At the r²SCAN level, Ti/NiSi2(111), Si-terminated, CaF2-type substrate, one adsorbed Ti atom per cell (slab cut with (Ni) as the second layer, 0.78 Å beneath the top one, surface area per cell 151 Å²) shows a mean length of the Ni–Ti bonds joining the added atoms to the substrate of 2.77 angstrom and a mean length of the Si–Ti bonds joining the added atoms to the substrate of 2.47 angstrom.